Calculated properties

We ran HSE06-D3(BJ)//r2SCAN+rVV10 with a CCSD(T) cluster correction on the etch step (*O)3SiF + HF(g) + NH3(g) → (*O)2SiF2 + *OH + NH3(g) (HF breaking the Si-O back bond, with NH3 as the proton's relay) on hydroxylated α-quartz SiO2(10-10) with 7.6 vicinal silanols nm⁻² (A_cell = 1.31 nm²) (remark: r2SCAN+rVV10 missed its lab check on barriers; a higher saddle may lie on the way; the reference surface relaxed to a lower form) and found that its transition-state energy relative to the separated reactants is 0.08 eV and its E(TS) − E(adsorbed products) is 0.15 eV.